Computed values

Hf$_3$SnO$_8$ [#121], (001)-plane biaxial strain: +3.6% by r²SCAN+D3(BJ)-ATM (remark: without LO-TO splitting) → highest phonon wavenumber at q = 0 (without LO–TO splitting) 675 cm⁻¹
post-perovskite MgGeO$_3$, (100)-plane biaxial strain: -1% by DFT (PBEsol) → ΔE vs. the undeformed cell 2.603 meV/atom, mean in-plane stress (negative in compression) -4.644 GPa
In$_2$AlGaSe$_4$ [#121] by PET-OMAD-S (machine-learned potential) → Γ-point frequency of the computational cell's topmost phonon branch 378.7 cm⁻¹, energy relative to the composition-weighted average of InGaSe$_2$ and InAlSe$_2$ in their I4/mcm forms -0.069 meV/atom
FrInO$_2$ [#122] by r2SCAN meta-GGA → effective mass of electrons 0.28 m_0
ordered K$_{0.75}$Rb$_{0.25}$F [#65] by HSE06 hybrid DFT → calculated E$_g$ (direct) 8.009 eV
ZrPt$_2$S$_3$Se$_3$ [#8] by r²SCAN+D3(BJ) → calculated E$_g$ (direct) 1.011 eV
Mo2Ga [I4/mmm] by DFT (PBEsol) → elastic-constant Debye temperature T$_D$ 421.8 K
ordered Al$_{0.75}$In$_{0.25}$Te [#121] by MS0 → volume 28.1 Å^3/atom
Sr$_2$Si$_2$AsP$_3$ [#5] by r2SCAN meta-GGA → formation energy from the elements -0.81 eV atom⁻¹
WSi [P4/nmm], +1% uniaxial strain along [100] by DFT (PBEsol) → lowest ω$_{opt}$(Γ) (< 0 if imaginary) 169.9 cm⁻¹
TiNb$_2$N$_3$ [#194] by SCAN → density of electronic states g(E) within roughly 0.4 eV on either side of the Fermi level 0.361 states/eV per atom
infinite-layer SrCuO2 [P4/mmm] by SCAN → density of electronic states g(E) within roughly 0.2 eV on either side of the Fermi level 0.173 states/eV per atom, mean Fermi speed 6.965 10⁵ m/s
Cr$_2$GaC [#160] by HSE06 hybrid DFT → lowest ω$_{opt}$(Γ) (< 0 if imaginary) 134.3 cm⁻¹
CuAu-ordered In$_{0.5}$Ga$_{0.5}$P [#115], [001] axis strained uniaxially by -1% by DFT (PBEsol) → ΔE vs. the undeformed cell 0.530 meV/atom, tension-positive uniaxial stress -0.727 GPa
Ge$_3$Si$_2$C [#156] by r2SCAN meta-GGA → volume 18.2 Å^3/atom
Ga$_3$BNSb$_3$ [#38] by r2SCAN meta-GGA → compression modulus 74 GPa
Sc$_3$Zn$_2$Ga [#164] by DFT-LDA → density of electronic states g(E) within roughly 0.2 eV on either side of the Fermi level 0.806 states/eV per atom
Ta2HfSi6 [C222] by PET-OMat-S (machine-learned potential) → volume 15.2 Å^3/atom
Li$_2$InGaO$_4$ [#82], at 3 GPa by r2SCAN meta-GGA (remark: without LO-TO splitting) → highest phonon wavenumber at q = 0 (without LO–TO splitting) 674 cm⁻¹
HfW$_2$N$_2$ [#71] by HISS+SOC → density of electronic states g(E) within roughly 0.2 eV on either side of the Fermi level 0.233 states/eV per atom
ZrVB4 [P6/mmm], on the lattice of TaVB4 by r2SCAN meta-GGA → density of electronic states g(E) within roughly 0.2 eV on either side of the Fermi level 0.275 states/eV per atom, direction-averaged Drude plasma frequency 6.067 eV, bare in-plane plasma frequency ω$_p$,ab 6.392 eV, free-carrier plasma energy in the c direction 5.360 eV, (ρλ)_avg over directions 8.881 10⁻¹⁶ Ω m², in-plane ρ$_0$ × λ (⊥ c) 8.019 10⁻¹⁶ Ω m²
LaSc$_2$F$_3$At$_6$ [#8] by MS2 (remark: doubtful: it includes the strain energy of another functional's geometry) → formation energy from the elements -2.16 eV atom⁻¹
Ta$_4$Ni$_7$Ir [#12] by HSE06 hybrid DFT → density of electronic states g(E) within roughly 0.4 eV on either side of the Fermi level 0.659 states/eV per atom, energy relative to the composition-weighted average of TaIr$_2$ and TaNi$_2$ in their Cmmm forms -18.88 meV/atom
Fr$_6$H$_2$Br$_3$Cl [#8] by r2SCAN meta-GGA → Γ-point frequency of the computational cell's topmost phonon branch 531.0 cm⁻¹, energy relative to the composition-weighted average of Fr$_3$HCl$_2$ and Fr$_3$HBr$_2$ in their P$\bar{3}$m1 forms 1.170 meV/atom